Calculated properties

Compound & System & Method & Remark & Vacuum-referenced C 1s binding-energy shift (using the adsorbate-free surface work function) relative to C bonded to 3 H and N in gaseous Sn(NMe2)4 [eV] \\
\hline
pristine copper (111) substrate & C atom (in C6H18N3Sn; bonded to 3 H and N; one of 6 alike) of reacted Sn(NMe2)4 (split into C6H18N3Sn (on Cu) and C2H6N (on Cu)), coverage 0.67 per nm² & PBEsol ΔSCF on r2SCAN+rVV10 geometries & not checked against measurements; other products may be lower & -1.12 \\